With r2SCAN, we obtain for a free-standing (101) nanofilm (thickness 2.96 nm) of moly disilicide (I4/mmm) (30-atomic-layer slab, Si-terminated on both sides, unrelaxed spacing of 0.99 Å to the subsurface Mo layer) a relaxed interlayer spacing d_1,2 (layers numbered from the top) of 0.905 Å, a relaxed interlayer spacing d_2,3 (layers numbered from the top) of 0.891 Å and a relaxed interlayer spacing d_3,4 (layers numbered from the top) of 0.988 Å.

With r2SCAN, we obtain for interstitial H at the coincidence interface of Al-terminated θ-CuAl2(001) with Ti(0001) (1 solute per 1.08 nm², 3:15 surface unit cell match, twist angle 15°, Ti strain 0.1% and -3.6%) (remark: not checked against measurements; an idealized interface, with no sites tried inside the Ti; the partner has distorted; the host has moments that may be an artifact; the interface was relaxed in a higher electronic state; the conductor would break within itself first) a free-surface segregation energy from an interstitial site in bulk CuAl2 (negative if bound) (solute on the Ti fracture surface) of -1.91 eV.

Calculations on the gas-phase dissociative electron attachment e⁻ + SiH(OH) → SiH + OH⁻ with B2GP-PLYP-D3(BJ)//ωB97X-D3(BJ) (remark: not checked against measurements) yield a reaction threshold energy from thermochemistry at 0 K of 3.34 eV.

Calculations on a V_O+2H complex in a-InGaZnO (In:Ga:Zn = 3:1:2) (Fermi level at Ec, μ referenced to ½E[O2] and ½E[H2]) with DD-PBE0 (remark: a learned potential made the glass; not checked against measurements) yield a site-to-site variation (standard deviation) of ΔHf for the defect with charge +2 of 0.46 eV and a site-to-site variation (standard deviation) of ΔHf for the defect with charge 0 of 0.37 eV.

Calculations on charge-compensated Mg-doped tetragonal ZrO2 (P42/nmc) with Mg on 3.12% of cation sites and vacancies on 1.56% of O sites (cell and ions relaxed to zero stress, single Zr31MgO63 SQS cell) with PBEsol (remark: not checked against measurements) yield a smallest of the three pseudocubic lattice parameters of 5.068 Å, a median of the three pseudocubic lattice parameters of 5.068 Å and a largest of the three pseudocubic cell lengths of 5.163 Å.

Calculations on the reaction Al(Me-amd)* → Al* + Me-amd* on Al/Ir-terminated IrAl(110) (Me-amd: N,N'-dimethylacetamidinate) with harmonic transition-state theory on rev-vdW-DF2 (remark: this method missed its lab check on barriers; the saddle has no imaginary mode on a rigid slab; DFT didn't follow the whole path) yield a log10 of the forward rate coefficient in s⁻¹ at 200 °C of -2.8, a log10 of the forward rate coefficient in s⁻¹ at 300 °C of -0.5, a log10 of the forward rate coefficient in s⁻¹ at 400 °C of 1.1 and a log10 of the reverse reaction rate per site in s⁻¹ at unit coverages and 300 °C of 10.0.

Calculations on (cyclopentadienyl)tris(dimethylamido)hafnium adsorbed on a full inhibitor layer of hexanethiol (bound by HexSH → C6H13S* + ½ H2; 5.7 per nm²), less one molecule per cell, on bare (0001) face of ruthenium (surface cell area 1.57 nm², p = 10 Pa) with transition-state theory on rev-vdW-DF2//r2SCAN+rVV10 (remark: not checked against measurements; with estimated vibrations) yield a log₁₀ of the equilibrium fractional surface coverage of the undissociated molecule at 250 °C, reactions excluded of -9.9.

With HSE06, we obtain for Cl at an interstitial site in ferroelectric lithium metatantalate (remark: a lower state may be missing; a further charge may be stable; this method missed its lab check) a maximum stable charge state, q_max of 5 e and a minimum stable charge q_min of -1 e.

Calculations on a Ga atom (bonded to 4 O; to 5 O without the defect; 2.46 Å from the defect) at an O vacancy holding two H (charge 0; as two H on metals; the missing O was bonded to 1 In, 1 Ga and 2 Zn; nearest metals Zn at 2.0 Å, Zn at 2.0 Å, Ga at 2.5 Å, In at 2.8 Å and Zn at 3.1 Å) in amorphous indium gallium zinc oxide with an atomic ratio of In:Ga:Zn = 2:1:2 with LAK on r2SCAN geometries (remark: such values missed their lab check; a learned potential made the glass; includes a lasting rearrangement of the glass) yield a ⁷¹Ga quadrupolar coupling constant C_Q of 43.4 MHz.

With RPBE//r2SCAN+rVV10, we obtain for the reaction Al* + 3 F* + HCl(g) → Al vacancy + AlF2Cl(g) + HF(g) at a top Al atom (originally bonded to 4 F and 2 O) on amorphous AlOF (in a rebuilt form of the surface, 1.39 nm² cell) (remark: r2SCAN+rVV10 missed its lab check on which materials etch; one site of one small amorphous model) a ΔE_rxn per atom removed (overall reaction) of 3.24 eV.

Calculations on an isolated neutral N–Al atom pair (lowest potential curve found, separated-atom asymptote set to zero) with scalar-relativistic r2SCAN (remark: not checked against measurements) yield an interatomic potential energy U(r) at r = 0.07 Å of 11769.8 eV, an interatomic potential energy U(r) at r = 0.1 Å of 6982.9 eV, an interatomic potential energy U(r) at r = 0.125 Å of 4903.7 eV, an interatomic potential energy U(r) at r = 0.15 Å of 3621.9 eV, an interatomic potential energy U(r) at r = 0.2 Å of 2195.0 eV and an interatomic potential energy U(r) at r = 0.25 Å of 1441.5 eV.

With a mean-field microkinetic model on r2SCAN+rVV10//rev-vdW-DF2 (worse than guessing on published processes), we obtain for three-step thermal ALD of CoSi on cobalt/silicon-terminated CoSi(100) with Co(acac)2, Si2Cl6 and H2 pulsed in that order (doses: 10 Pa for 2 s then 100 Pa for 10 s then 100 Pa for 10 s, with 5 s purges, acac: acetylacetonate) (remark: this model missed its lab check; growth from the precursor alone may be false; the model has no sink for the precursor's carbon, so any that stays limits growth; some by-products' volatility is assumed; the precursor may be bound too weakly, as this method favours another spin; the slab's lower magnetic state isn't used; no growth of CoSi, with solid SiO2 favoured; that may be false, as this functional puts deposition too far uphill; not yet steady) a net areal density of Co atoms added per cycle at 100 °C of 0.00 atoms/nm² and a net areal density of Si atoms added per cycle at 100 °C of 0.019 atoms/nm².

Calculations on Cr on Hf's site in HfZrO4 (P21) (an ordered alloy) with DD-RSH-CAM yield a nearest-neighbor Cr-O distance (charge state -2) of 2.05 Å, a Cr displacement from the ideal lattice site, charge state -2 of 0.17 Å, a nearest-neighbor Cr-O distance (charge state -3) of 2.05 Å and a Cr displacement from the ideal lattice site, charge state -3 of 0.17 Å.

Calculations on the gas-phase dissociative ionization e⁻ + Ta(NtBu)Cl → TaCl + NtBu⁺ (rearranged) + 2 e⁻ with B2GP-PLYP-D3(BJ)//ωB97X-D3(BJ) (remark: not checked against measurements; includes a large, rough spin-orbit shift; a ground state's spin is unsure; spin-contaminated) yield a reaction threshold energy from thermochemistry at 0 K of 12.30 eV.

Calculations on the reaction Mo(CH2CHCH2)Cp(CO)2* → Mo(CH2CHCH)Cp(CO)2* + H* on Mo(110) precovered with 2.9 CH2CHCH2 per nm² (in-plane cell area 1.75 nm²) with optB88-vdW//rev-vdW-DF2 (remark: the same calculation in rev-vdW-DF2 missed its lab check on clean surfaces' barriers; the layer rearranges into a higher form than its reference, and a lower one may exist; an adsorbed state may be short-lived; the search may have missed a lower arrangement of the layer; only an estimate, as no saddle converged) yield an activation energy (Ea) relative to the adsorbed reactant state of 0.38 eV.

With HSE06 on r2SCAN geometries, we obtain for interstitial H at the perfect screw dislocation in germanium (Fd-3m) (Burgers vector 1/2⟨110⟩, line along ⟨110⟩, core structure: glide set, reconstructed with a double period, one defect per 16.1 Å of line) (remark: the same calculation in r2SCAN missed its lab check in Si; an electronic state is unsure) a dislocation binding energy (positive = attractive), EF at 48% of the gap above the VBM, charge 0 at the core and +1 in the bulk of 0.84 eV, a dislocation binding energy of the defect with charge +1, positive if attractive of 0.75 eV and a dislocation binding energy of the defect with charge -1, positive if attractive of 1.03 eV.